Simulation summary

optB86b-vdW gives MgBeSi2As2P2 (C2) a hole effective mass (harmonic mean over directions) of 0.311 m_0.

r2SCAN meta-GGA gives K2Cd2F2Br3Cl (Pm) (remark: doubtful) a hole effective mass (harmonic mean over directions) of 1.098 m_0.

r2SCAN+D3(BJ) predicts that Te2Se (R3m) has a hole effective mass (harmonic mean over directions) of 0.342 m_0.

r2SCAN+D3(BJ) predicts that a sheet of HfSeH2 (R-3m) (2 layers) has a hole effective mass (harmonic mean over directions) of 0.483 m_0.

r2SCAN-L gives In3Al2NP4 (Cm) (remark: doubtful) a hole effective mass (harmonic mean over directions) of 0.252 m_0.

HSE06 hybrid DFT gives CsIBrF (I4/mmm) a hole effective mass (harmonic mean over directions) of 1.828 m_0 and an alloy formation enthalpy from the P4/mmm parent compounds CsI2F and CsBr2F of -13.16 meV atom⁻¹.

r2SCAN meta-GGA gives AlNbO4 (P2/c) (remark: doubtful) a hole effective mass (harmonic mean over directions) of 2.022 m_0.

r2SCAN meta-GGA predicts that RbCl3 (P-1) (remark: doubtful) has a hole effective mass (harmonic mean over directions) of 2.889 m_0.

SOGGA predicts that La2LuScO6 (P3m1) (remark: doubtful) has a hole effective mass (harmonic mean over directions) of 2.316 m_0.

TASK gives NiS6F2 (C2/m) (remark: not the ground state) a hole effective mass (harmonic mean over directions) of 2.180 m_0 and a maximum spin magnetic moment on a single atom of 1.671 μB.

r2SCAN meta-GGA predicts that Sr3PbO4 (Pm-3m) has a hole effective mass (harmonic mean over directions) of 0.186 m_0.

rVV10 predicts that SnWMoS6 (Cm) (remark: doubtful: the gap is so narrow that the bands may be inverted) has a hole effective mass (harmonic mean over directions) of 0.698 m_0.

r2SCAN meta-GGA gives BaAg2SiSe2Te2 (C2) a hole effective mass (harmonic mean over directions) of 0.373 m_0.

WC gives CdMg2S2Se (Cm) a hole effective mass (harmonic mean over directions) of 0.424 m_0.

DFT (PBEsol) predicts that Li12TaBi3O16 (R3m) (remark: doubtful) has a hole effective mass (harmonic mean over directions) of 2.533 m_0.

optB88-vdW gives Ba4PBr5 (Immm) a hole effective mass (harmonic mean over directions) of 2.391 m_0.

vdW-DF predicts that Ca3HfTi2Ir3Ga3 (Imm2) has a hole effective mass (harmonic mean over directions) of 0.900 m_0.

DFT (PBEsol) predicts that Mg2SnGeO6 (C2/m) (remark: doubtful) has a hole effective mass (harmonic mean over directions) of 1.949 m_0.

DFT (PBEsol) predicts that MgCdZnSe3 (Imm2) has a hole effective mass (harmonic mean over directions) of 0.298 m_0, an isotropic shear modulus μ (Hill approximation) of 18.21 GPa, an aggregate Young's modulus Y (VRH) of 49.13 GPa, a Poisson's ratio (Voigt–Reuss–Hill average) of 0.349 and a longitudinal wave velocity of the polycrystalline aggregate of 4.052 km s⁻¹.

mBEEF predicts that Al2SiTe (I-42d) has a hole effective mass (harmonic mean over directions) of 0.284 m_0.

DFT (PBEsol) predicts that Cd5HgS3Se3 (Cm) has a hole effective mass (harmonic mean over directions) of 0.128 m_0 and an alloy formation enthalpy from the R3m parent compounds Hg2SSe and Cd2SSe of 4.652 meV atom⁻¹.

mBJ gives InScAl2O6 (Cm) a hole effective mass (harmonic mean over directions) of 3.986 m_0.

MS2 predicts that BeCdSn2P4 (I-4) has a hole effective mass (harmonic mean over directions) of 0.227 m_0.

r2SCAN+D3(BJ) gives a 2D form of GaCl (C2/m) (thickness of 4 layers) a hole effective mass (harmonic mean over directions) of 0.113 m_0.

DFT-LDA gives Mo4S2Te5Se (Pm) a hole effective mass (harmonic mean over directions) of 1.493 m_0.

r2SCAN meta-GGA gives CsKTe3 (Cmc2_1) (remark: doubtful) a hole effective mass (harmonic mean over directions) of 1.542 m_0.

r2SCAN meta-GGA predicts that MgIn2Po4 (I-42m) has a hole effective mass (harmonic mean over directions) of 0.101 m_0.

BEEF-vdW predicts that CaMnCl4 (P2/m) (remark: doubtful) has a hole effective mass (harmonic mean over directions) of 2.061 m_0.

DFT (PBEsol) gives PbTi2O5 (Pmmn) a hole effective mass (harmonic mean over directions) of 1.620 m_0, an isotropic shear modulus μ (Hill approximation) of 35.46 GPa, an aggregate Young's modulus Y (VRH) of 87.20 GPa, a Poisson's ratio (Voigt–Reuss–Hill average) of 0.230 and a longitudinal wave velocity of the polycrystalline aggregate of 4.176 km s⁻¹.

SG4 predicts that Cs2InCl5 (I4mm) (remark: doubtful) has a hole effective mass (harmonic mean over directions) of 3.013 m_0.

HSE06 hybrid DFT predicts that BaHfAs2O8 (C2/m) (remark: doubtful) has a hole effective mass (harmonic mean over directions) of 3.659 m_0.

DFT (PBEsol) predicts that AuInTe2 (P2_1) (remark: doubtful: the gap is so narrow that the bands may be inverted) has a hole effective mass (harmonic mean over directions) of 0.351 m_0.